First-principles data

[DFT (PBEsol)] RbAlMo2O8 (P-3m1) (remark: without LO-TO splitting): highest-frequency Γ mode without LO–TO splitting = 997 cm^-1
[DFT (r2SCAN)] CaRhAl4Si2 (P4/mmm, no. 123): crystal density = 3.584 g/cm³, nearest-neighbor distance averaged over all atoms = 2.543 angstrom, unit-cell parameter a = 4.120 angstrom, c lattice constant = 8.381 angstrom, mean distance between the calcium site and the 16 closest atoms = 3.303 angstrom
[r2SCAN+rVV10] Mo2SSe3 (P-3m1, no. 164), fixed Ti2SSe3 cell (remark: without LO-TO splitting): highest-frequency Γ mode without LO–TO splitting = 336 cm^-1
[mBEEF] tetragonal LiYO2 (remark: doubtful): hole conductivity effective mass (directional harmonic mean) = 0.992 m0
[DFT (r2SCAN)] Mg2BeHgS4 (R3m, no. 160): hole conductivity effective mass (directional harmonic mean) = 0.777 m0
[PET-OMat-S (machine-learned potential)] NaSbSe2 (R-3m, no. 166), +1.5% equibiaxial strain in (11-20), other strain components zero (remark: without LO-TO splitting): highest-frequency Γ mode without LO–TO splitting = 176 cm^-1
[BEEF-vdW] TaNb2TiC4 (P3m1, no. 156): theoretical band gap Eg = 0.00 eV
[mBEEF] ScTiMn4 (F-43m), -1% biaxial strain in the (111) plane (remark: doubtful): D(E) averaged from about 0.2 eV below to about 0.2 eV above EF = 0.620 states/eV per atom, spin polarization near the Fermi level = 27.68 %, maximum local spin moment = 1.712 μB
[DFT (r2SCAN)] HfZr3O (Pm-3m, no. 221): unit-cell parameter a = 4.534 angstrom, crystal density = 8.343 g/cm³, nearest-neighbor distance averaged over all atoms = 2.455 angstrom
[hybrid DFT (HSE06)] AcCuF6 (C2/m), at 5 GPa: V/N = 12.2 Å³/atom
[DFT (r2SCAN)] In5AlSb6 (P3m1, no. 156): V/N = 34.2 Å³/atom
[DFT (LDA)] RuRh2Pt (I-4m2, no. 119) (remark: doubtful: it includes the strain energy of another functional's geometry): ΔEf = 0.02 eV atom⁻¹
[DFT (LDA)] ScAlO3 (P21/m, no. 11), biaxially strained by -3% in the (100) plane: E_strained − E_unstrained = 16.81 meV atom⁻¹, mean biaxial stress (tension positive) = -7.954 GPa
[GFN1-xTB (tight binding)] W3MoS3Se5 (P3m1, no. 156), biaxially strained by +1% in the (0001) plane (remark: doubtful: it relaxed to a cell whose proportions differ from the given one's by over 8%): E_strained − E_unstrained = 2.258 meV atom⁻¹, mean biaxial stress (tension positive) = 1.937 GPa
[DFT (PBEsol)] Sc5GaN6 (Cm): ΔEf = -1.48 eV atom⁻¹
[DFT (PBEsol)] KSnP (P3m1, no. 156) (remark: doubtful): mean electronic dielectric constant ε∞ = 9.209, orientationally averaged refractive index in the long-wavelength limit = 3.035